First-principles data

When a surface O atom (bonded to 2 Hf, and to Si of the adsorbate; 0.1 Å above the adsorbate-free surface's top heavy atom) beside reacted Si(OEt)4 (split into C6H15O3Si (on Hf and O) and C2H5O (on Hf)) on bare monoclinic HfO2(001) (coverage 0.95 per nm²) is calculated with PBEsol ΔSCF on r²SCAN+rVV10 geometries (remark: its lab check passed, but had no case like this; the surface is metastable, as it has a lower form; other products may be lower), the O 1s binding energy (referenced to the vacuum level of the adsorbate-free surface, calibrated to one measured line) is 537.39 eV and the XPS chemical shift of O 1s from the substrate component is 1.21 eV.